Computed values

Within r2SCAN meta-GGA, the (11-20) surface plane of hexagonal Nb4AuAlC2 [P-6m2] (t_film = 6.2 Å) (remark: doubtful: the cells may differ in a second way, such as a distortion that only some of them made, so their differences needn't come from the stated change) is found to have a D(E) averaged from about 0.2 eV below to about 0.2 eV above EF of 0.501 states/eV per atom. The (11-20) surface plane of rhombohedral Co4NiCu2 [R3m] (t_film = 6.1 Å) was studied in WC, where its net magnetization equals 1.1 μ_B/atom. Within HSE06+D3, orthorhombic Bi4TeS5 [Pmn21] is found to have a calculated band-gap energy of 1.7 eV. Se on the Br site (Se_Br) (site 1 of 2) in rhombohedral Sc7CoBr12 [R-3] (4.17% Se-doped) was studied in r2SCAN meta-GGA, where its unit cell dimension a equals 13.91 Å, its cell parameter along the c axis equals 9.634 Å, its average distance from the dopant site to its 3 nearest neighbors equals 2.651 Å and its ΔV_atom/V_atom equals -0.557 %.